Calculated properties

r²SCAN gives NaV2SbO8 (C2/m) an electric field gradient Vzz at Na of 0.76 ×10²¹ V/m², an electric field gradient asymmetry η at the sodium nucleus of 0.54, a modulus of the sodium nuclear quadrupole coupling e²Qq/h of 1.90 MHz, a Na NQR frequency ν_NQR (highest line) of 0.995 MHz, an electric field gradient Vzz at V of 2.66 ×10²¹ V/m² and an electric field gradient asymmetry η at the vanadium nucleus of 0.87.
r²SCAN predicts that hexagonal Al3 Cu1 La3 Sn2 (P6̄2m, hexagonal) has an electric field gradient Vzz at Sn of -20.0 ×10²¹ V/m² and an electric field gradient asymmetry η at the tin nucleus of 0.00.
r²SCAN gives orthorhombic Cl1 N1 Zn2 (Pna2₁, orthorhombic) an electric field gradient Vzz at N of -0.63 ×10²¹ V/m², an electric field gradient asymmetry η at the nitrogen nucleus of 0.56, a modulus of the nitrogen nuclear quadrupole coupling e²Qq/h of 0.312 MHz, a N NQR frequency ν_NQR (highest line) of 0.277 MHz, an electric field gradient Vzz at Cl of -4.53 ×10²¹ V/m² and an electric field gradient asymmetry η at the chlorine nucleus of 0.97.
r2SCAN+rVV10 gives Na2CaMgSb2 (Pmc21) an electric field gradient Vzz at Ca of 0.96 ×10²¹ V/m², an electric field gradient asymmetry η at the calcium nucleus of 0.31, a modulus of the calcium nuclear quadrupole coupling e²Qq/h of 0.948 MHz, a Ca NQR frequency ν_NQR (highest line) of 0.201 MHz, an electric field gradient Vzz at Mg of 0.83 ×10²¹ V/m² and an electric field gradient asymmetry η at the magnesium nucleus of 0.97.
r²SCAN predicts that monoclinic Au2 Ca8 Ga1 (Cm, monoclinic) has an electric field gradient Vzz at Ga of 3.79 ×10²¹ V/m², an electric field gradient asymmetry η at the gallium nucleus of 0.00, a modulus of the gallium nuclear quadrupole coupling e²Qq/h of 15.7 MHz and a Ga NQR frequency ν_NQR (highest line) of 7.83 MHz.
r²SCAN gives orthorhombic Ba2 Pd1 Zn5 (Cmcm, orthorhombic) an electric field gradient Vzz at Pd of 8.60 ×10²¹ V/m², an electric field gradient asymmetry η at the palladium nucleus of 0.07, a modulus of the palladium nuclear quadrupole coupling e²Qq/h of 137 MHz and a Pd NQR frequency ν_NQR (highest line) of 41.1 MHz.
r²SCAN predicts that orthorhombic Ca1 O5 Ti2 (Cmcm, orthorhombic) has an electric field gradient Vzz at Ca of -3.01 ×10²¹ V/m², an electric field gradient asymmetry η at the calcium nucleus of 0.72, a modulus of the calcium nuclear quadrupole coupling e²Qq/h of 2.97 MHz, a Ca NQR frequency ν_NQR (highest line) of 0.600 MHz, an electric field gradient Vzz at Ti of 1.42 ×10²¹ V/m² and an electric field gradient asymmetry η at the titanium nucleus of 0.76.
r²SCAN gives cubic La1 Pt4 Zn1 (F4̄3m, cubic) an electric field gradient Vzz at La of 0.00 ×10²¹ V/m² and an electric field gradient Vzz at Zn of 0.00 ×10²¹ V/m².
r2SCAN+rVV10 gives orthorhombic Ga1 Li1 Rb2 Sb2 (Ibam, orthorhombic) an electric field gradient Vzz at Rb of -1.81 ×10²¹ V/m², an electric field gradient asymmetry η at the rubidium nucleus of 0.39, a modulus of the rubidium nuclear quadrupole coupling e²Qq/h of 5.86 MHz, a Rb NQR frequency ν_NQR (highest line) of 3.00 MHz, an electric field gradient Vzz at Li of 0.085 ×10²¹ V/m² and an electric field gradient asymmetry η at the lithium nucleus of 0.87.
r²SCAN predicts that tetragonal Ca1 Mn1 Si1 (P4/nmm, tetragonal) has an electric field gradient Vzz at Ca of 0.199 ×10²¹ V/m², an electric field gradient asymmetry η at the calcium nucleus of 0.00, a modulus of the calcium nuclear quadrupole coupling e²Qq/h of 0.196 MHz, a Ca NQR frequency ν_NQR (highest line) of 0.042 MHz, an electric field gradient Vzz at Mn of 1.61 ×10²¹ V/m² and an electric field gradient asymmetry η at the manganese nucleus of 0.00.
r2SCAN+rVV10 gives trigonal Ca1 Cl6 In1 Rb1 (P3̄1c, trigonal) an electric field gradient Vzz at Cl of 10.4 ×10²¹ V/m², an electric field gradient asymmetry η at the chlorine nucleus of 0.39, a modulus of the chlorine nuclear quadrupole coupling e²Qq/h of 20.5 MHz and a Cl NQR frequency ν_NQR (highest line) of 10.5 MHz.
r2SCAN+U+rVV10 predicts that monoclinic Cl7 Cu2 Pb2 (C2/m, monoclinic) has an electric field gradient Vzz at Pb of -8.42 ×10²¹ V/m², an electric field gradient asymmetry η at the lead nucleus of 0.25, an electric field gradient Vzz at Cu of 14.8 ×10²¹ V/m², an electric field gradient asymmetry η at the copper nucleus of 0.11, a modulus of the copper nuclear quadrupole coupling e²Qq/h of 78.9 MHz and a Cu NQR frequency ν_NQR (highest line) of 39.5 MHz.
r²SCAN gives tetragonal Ge1 In1 Mg2 Rh4 (P4/mmm, tetragonal) an electric field gradient Vzz at Rh of -1.21 ×10²¹ V/m², an electric field gradient asymmetry η at the rhodium nucleus of 0.43, an electric field gradient Vzz at In of 0.01 ×10²¹ V/m², an electric field gradient Vzz at Ge of -0.06 ×10²¹ V/m², an electric field gradient asymmetry η at the germanium nucleus of 0.00 and a modulus of the germanium nuclear quadrupole coupling e²Qq/h of 0.272 MHz.
r²SCAN gives triclinic In2 O5 P1 (P1̄, triclinic) an electric field gradient Vzz at P of 1.03 ×10²¹ V/m² and an electric field gradient asymmetry η at the phosphorus nucleus of 0.63.
r2SCAN+rVV10 predicts that triclinic C₇H₇LaN₂O₈ (P1̄, triclinic) has an electric field gradient Vzz at La of 7.92 ×10²¹ V/m², an electric field gradient asymmetry η at the lanthanum nucleus of 0.26, a modulus of the lanthanum nuclear quadrupole coupling e²Qq/h of 39.5 MHz and a La NQR frequency ν_NQR (highest line) of 8.40 MHz.
r2SCAN+rVV10 gives orthorhombic Ba1 La1 Pd1 S3 (Cmcm, orthorhombic) an electric field gradient Vzz at Ba of 2.52 ×10²¹ V/m², an electric field gradient asymmetry η at the barium nucleus of 0.95, a modulus of the barium nuclear quadrupole coupling e²Qq/h of 14.4 MHz, a Ba NQR frequency ν_NQR (highest line) of 8.21 MHz, an electric field gradient Vzz at La of 2.61 ×10²¹ V/m² and an electric field gradient asymmetry η at the lanthanum nucleus of 0.62.